Computed values

compound, space group, system, theory, result
CrTi3C2N2, P4mm, "P substituting for C (next to 1 Cr and 5 Ti), 1 in 8", DFT-PBEsol, lattice constant a 3.024 angstrom; lattice constant c 8.468 angstrom; avg. dopant–NN distance (6 neighbors) 2.262 angstrom; relative variation of the volume per atom 3.375 %
ZrNiGa, P-62m, "Hf substituting for Zr, 1 in 9", DFT (r2SCAN), lattice constant a 6.846 angstrom; lattice constant c 3.438 angstrom; avg. dopant–NN distance (11 neighbors) 2.824 angstrom; relative variation of the volume per atom -0.278 %
Rh2InP, "Pmmn, No. 59", -, DFT (r2SCAN), lattice constant a 3.553 angstrom; unit cell dimension b 5.627 angstrom; lattice constant c 6.540 angstrom; calculated density 8.930 g/cm³; ⟨dNN⟩ 2.442 angstrom; smallest interatomic separation 2.310 angstrom
Co3Pt2Cu3, "Pmmm, No. 47", "substitutional Ag impurity at the Cu site (Ag_Cu) (next to 6 Co, 2 Cu and 4 Pt), 1 in 12", DFT (r2SCAN), lattice constant a 3.750 angstrom; unit cell dimension b 3.798 angstrom; lattice constant c 7.171 angstrom; avg. dopant–NN distance (12 neighbors) 2.680 angstrom; relative variation of the volume per atom 1.547 %